{"formula": "AcAu3Zn2", "sg": "#63", "xc": "r²SCAN", "magnetic moment [Bohr magnetons per atom]": 0.0}
{"formula": "rock-salt YP", "sg": "Fm-3m", "xc": "r²SCAN+rVV10", "magnetic moment [Bohr magnetons per atom]": 0.0}
{"formula": "HgSO4", "sg": "#31", "xc": "HSE06", "magnetic moment [Bohr magnetons per atom]": 0.0}
{"formula": "TbRuCu", "sg": "#74", "xc": "r²SCAN", "remark": "4f moments left out", "magnetic moment [Bohr magnetons per atom]": 0.0}
{"formula": "rhombohedral Sb", "sg": "R-3m", "xc": "rev-vdW-DF2", "magnetic moment [Bohr magnetons per atom]": 0.0}
{"formula": "rocksalt LuS", "xc": "r²SCAN+rVV10", "magnetic moment [Bohr magnetons per atom]": 0.0}
{"formula": "Hf3Cu4Ga4", "sg": "#71", "xc": "r²SCAN", "magnetic moment [Bohr magnetons per atom]": 0.0}
{"formula": "AgCu24Ti3Mo4Se32", "sg": "#121", "xc": "r²SCAN", "remark": "the magnetic order is undecided", "magnetic moment [Bohr magnetons per atom]": 0.0}
{"formula": "SiCCl3F3", "sg": "#14", "xc": "HSE06", "magnetic moment [Bohr magnetons per atom]": 0.0}
{"formula": "Bi15InV16O64", "sg": "#119", "xc": "PBEsol", "magnetic moment [Bohr magnetons per atom]": 0.0}
{"formula": "MgGa2Se4", "sg": "#82", "xc": "r²SCAN", "magnetic moment [Bohr magnetons per atom]": 0.0}
{"formula": "Mn3Fe3Ga2", "sg": "#115", "xc": "r²SCAN", "magnetic moment [Bohr magnetons per atom]": 0.9}
{"formula": "Li2CdTiO4", "sg": "#121", "xc": "r²SCAN", "magnetic moment [Bohr magnetons per atom]": 0.0}
{"formula": "CaPd3Sn2", "sg": "#12", "xc": "r²SCAN", "magnetic moment [Bohr magnetons per atom]": 0.0}
{"formula": "PrAuTe2", "sg": "#57", "xc": "r²SCAN+rVV10", "remark": "4f moments left out", "magnetic moment [Bohr magnetons per atom]": 0.0}
{"formula": "HgZn7Ge8Te8O48", "sg": "P312", "xc": "PBE0", "magnetic moment [Bohr magnetons per atom]": 0.0}
{"formula": "Ni15InSi8O32", "sg": "#8", "xc": "r²SCAN+U", "remark": "the magnetic order is undecided", "magnetic moment [Bohr magnetons per atom]": 0.0}
{"formula": "Co2Sn3Te3", "sg": "R-3", "xc": "r²SCAN", "magnetic moment [Bohr magnetons per atom]": 0.0}
{"formula": "spiroffite-type Co2Te3O8", "xc": "r²SCAN+U", "magnetic moment [Bohr magnetons per atom]": 0.0}
{"formula": "NaSr2Ga7", "sg": "#21", "xc": "r²SCAN", "magnetic moment [Bohr magnetons per atom]": 0.0}
{"formula": "ZrNbN3", "sg": "#62", "xc": "HSE06", "magnetic moment [Bohr magnetons per atom]": 0.0}
{"formula": "LaAg(CO3)2", "sg": "C2/c", "xc": "HSE06", "magnetic moment [Bohr magnetons per atom]": 0.0}
{"formula": "CsCl-type RuSi", "sg": "#221", "xc": "r²SCAN+rVV10", "magnetic moment [Bohr magnetons per atom]": 0.0}
{"formula": "melilite-type Y2Be2GeO7", "xc": "r²SCAN", "magnetic moment [Bohr magnetons per atom]": 0.0}
{"formula": "monoclinic GaTe", "sg": "C2/m", "xc": "HSE06+D3", "magnetic moment [Bohr magnetons per atom]": 0.0}
{"formula": "Nd3CuGa3", "sg": "#12", "xc": "r²SCAN", "remark": "4f moments left out", "magnetic moment [Bohr magnetons per atom]": 0.0}
{"formula": "Lu2Mn12P7", "sg": "#174", "xc": "r²SCAN", "magnetic moment [Bohr magnetons per atom]": 0.0}
{"formula": "Na3InBi2", "sg": "#14", "xc": "r²SCAN+rVV10", "magnetic moment [Bohr magnetons per atom]": 0.0}
{"formula": "SrAlSiN3", "sg": "P21", "xc": "HSE06+D3", "magnetic moment [Bohr magnetons per atom]": 0.0}
{"formula": "Ti2Ni3Ir3", "sg": "#99", "xc": "r²SCAN+rVV10", "magnetic moment [Bohr magnetons per atom]": 0.0}
{"formula": "Ni2Bi3", "sg": "#167", "xc": "r²SCAN", "magnetic moment [Bohr magnetons per atom]": 0.0}
{"formula": "ordered CdSiAs1.5P0.5", "sg": "#5", "xc": "HSE06", "magnetic moment [Bohr magnetons per atom]": 0.0}